Calculated properties

[RPBE] MoPI [#187]: calculated band gap = 0.00 eV
[GGA-PBEsol] indium gallium oxide (In3GaO6) [#155], (10-10) biaxial strain, ε = +0.75%: a = 5.375 Å, cell length c = 28.75 Å, density = 7.016 g/cm^3, mean nearest-neighbour distance = 2.056 Å, minimum first-shell distance around In = 2.104 Å, d_max from In to its first coordination shell = 2.311 Å
[GGA-PBE] BST50 (BaSrTi2O6) [#44]: V/N = 12.9 Å3/atom
[GGA-PBEsol] cobalt manganese bromide (CoMnBr4), 2D slab: mean nearest-neighbour distance = 2.566 Å, separation of the outermost nuclei along the surface normal = 2.998 Å, a = 3.673 Å, b lattice parameter = 6.401 Å, average of the 6 shortest interatomic distances from the Mn site = 2.623 Å
[PBEsol0] NaInW2O8 [P2/c], P2/c order with 0% unlike pairs: calculated band gap = 5.51 eV
[DFT-LDA] Ag-Cd compound Ag2Cd [#139] (remark: doubtful): average electron speed at the Fermi level = 13.99 10⁵ m/s
[PET-OMat-S (machine-learned potential)] WMo7N8 [P3m1]: formation energy per atom = -0.47 eV per atom
[DFT-LDA] CdTiPAs [#160], (0001) biaxial strain, ε = +2% (remark: without LO-TO splitting): top zone-centre optical mode = 425 1/cm
[r²SCAN] chromium iron telluride (CrFeTe2) [#164]: D(E) averaged from about 0.2 eV below to about 0.2 eV above E_F = 0.409 states/eV per atom, average electron speed at the Fermi level = 4.342 10⁵ m/s, spin polarisation in the vicinity of the Fermi level = 77.15 %, highest spin moment of any atom = 3.452 Bohr magnetons
[PET-MAD-S 1.6 (machine-learned potential)] Li4CuAsF3 [#191], under +1.2% shear between [0001] and [11-20]: energy relative to the unstrained structure = 0.041 meV per atom, tangential stress = 0.098 GPa
[MACE-MPA-0 (machine-learned potential)] PtCdInZn [P4mm] (remark: without LO-TO splitting): top zone-centre optical mode = 199 1/cm
[GGA-PBE] Ru-Rh-Co compound RuRhCo2 [#8]: formation energy per atom = 0.10 eV per atom